First-principles data

Al$_4$Pd$_5$Zn (P4/mmm) was studied in DFT-r2SCAN, where its mean Bader basin volume (Pd) equals 20.8 Å³, its mean Bader basin volume (Zn) equals 11.6 Å³ and its mean Bader basin volume (Al) equals 6.5 Å³. Within DFT-r2SCAN, Ni2Ga2Ge (P-3m1) is found to have an interband ε2 (3 eV) of 13 and an interband ε2 (5 eV) of 13.